First-principles data

Calculations on an Al dopant on a Mg site (AlMg) in ordered Mg0.25Zn0.75Se in I-42m with HSE06 yield a transition level above valence band (+1/0) of 2.65 eV and a transition level below conduction band (+1/0) of 0.03 eV. With r2SCAN+rVV10, we obtain for a (011) slab of C10H18O4Sn2 in P-1 (outermost layer 2 H, subsurface H (out of H2C2O), C (out of H2C2), C (out of H2C), half a layer of H, SnH2, half a layer of H, H, 2 H (out of H2C), H2C (out of H2C2), HC2O (out of H2C2O), H and HO) a filled surface states above valence top of 0.59 eV, an empty surface states below conduction bottom of 0.63 eV and a tensile surface stress averaged over directions of 0.1 N/m. Calculations on a vacant P site (VP) in lithium hexathiohypodiphosphate (Li4P2S6) in P-3m1 (Wyckoff 2d, x = 1/3, y = 2/3, z = 0.82) with HSE06 (remark: further charges may be stable) yield a transition level above valence band (+1/-1) of 2.20 eV and a transition level below conduction band (+1/-1) of 1.52 eV. With PBE0, we obtain for the C–vacancy complex (CB–VN) in zinc-blende boron nitride (remark: C_B–v_N(-2) can rearrange into a lower defect; the host may rearrange around C_B–v_N(-2); C_B–v_N can rearrange into a lower defect; v_N can rearrange into a lower defect) a binding energy (positive if they attract) (C_B(-1) + v_N(-1) → C_B–v_N(-2)) of 3.55 eV. Calculations on a vacant Zn site (VZn) in Mg2ZnP2 in P3m1 with HSE06 (remark: further charges may be stable) yield a transition level above valence band (+4/+2) of 0.07 eV, a transition level below conduction band (+4/+2) of 1.58 eV, a transition level above valence band (+2/-2) of 0.11 eV and a transition level below conduction band (+2/-2) of 1.54 eV. With r2SCAN+rVV10 with HSE06 band edges, we obtain for Te on Sb's site in BaSb2Se4 in P21/c (site 4e at 0.01 0.51 0.36) a transition level above valence band (+1/-1) of 0.91 eV and a transition level below conduction band (+1/-1) of 0.74 eV. Calculations on the Ge–Ta exchange defect in GeTa2O6 in Cc (charge: 0) with r2SCAN yield an energy to exchange two nearby atoms of 3.84 eV. Calculations on a (011) slab of Re3S4Br in P21/c (outermost layer Br, subsurface S) with r2SCAN yield a surface energy of 0.23 J/m2. Calculations on a (10-1) slab of Ca2LaRuO6 in Pc (outermost layer O, subsurface O, O and Ca, from the bulk band edges) with HSE06 yield an electron affinity of 3.35 eV. Calculations on a (10-11) slab of Ba3Ga2Al3 in P63/mmc (outermost layer half a layer of Ba, subsurface Ba and Al) with r2SCAN yield an outer atoms move out from slab middle (Ba) of -0.35 Å. With r2SCAN with HSE06 band edges, we obtain for a N dopant on an O site (NO) in Ca3Al2Si3O12 garnet a transition level above valence band (+2/+1) of 1.05 eV, a transition level below conduction band (+2/+1) of 6.02 eV, a transition level above valence band (+1/0) of 1.69 eV, a transition level below conduction band (+1/0) of 5.38 eV, a transition level above valence band (0/-1) of 3.25 eV and a transition level below conduction band (0/-1) of 3.82 eV. Calculations on the Er self-interstitial (Er_i) in tetragonal erbium phosphate (growth conditions giving the lowest defect formation energy) with r2SCAN with HSE06 band edges yield a formation energy with Fermi level in mid gap of 6.82 eV. With r2SCAN with HSE06 band edges, we obtain for a F dopant on a Se site (FSe) in zinc aluminum selenide (ZnAl2Se4) in I-4 (remark: further charges may be stable) a transition level above valence band (+1/-1) of 2.42 eV and a transition level below conduction band (+1/-1) of 0.88 eV. Calculations on hole self-trapping in ordered Mg0.5Hg0.5Se in P-4m2 with r2SCAN+rVV10 (remark: no self-trapped carrier was found) yield a trapping energy of 0.00 eV. Calculations on GeTaSe4 in C2/m with r2SCAN+rVV10 yield a volume of 23.4 Å³/atom. Calculations on the (001) surface of Ta2CN in P4/mmm (ending in TaN over TaC and, on the other side, ending in TaC over TaN) with r2SCAN yield a mean surface energy of 1.48 J/m² and a mean tensile surface stress averaged over directions of 5.1 N/m.